First-principles data

At the DFT-PBEsol level, Ge2Si4TaTi2 (space group C222) shows a phonon-limited resistivity at 300 K of 13.9 μΩ cm. At the DFT (r2SCAN) level, HfN6Zr5 (space group P-6m2) shows a phonon-limited resistivity at 300 K of 20.0 μΩ cm.